Calculated properties

| Crystal | Case | Theory | Remark | Shortest bond length Ni-Al [Å] | Longest bond length Ni-Al [Å] | Shortest bond length Ni-Ni [Å] | Longest bond length Ni-Ni [Å] | Bond length Ni-P (to the adsorbate) [Å] |
|---|---|---|---|---|---|---|---|---|
| clean NiAl(110) surface | surface Ni atom (bonded to 6 Al and 4 Ni, and to P of the adsorbate; 0.1 Å above the adsorbate-free surface's top heavy atom) beside intact adsorbed PCl3, surface coverage 1.08 nm⁻² | r2SCAN+rVV10 | at best metastable, as a reacted form is lower | 2.52 | 2.55 | 2.91 | 2.94 | 2.10 |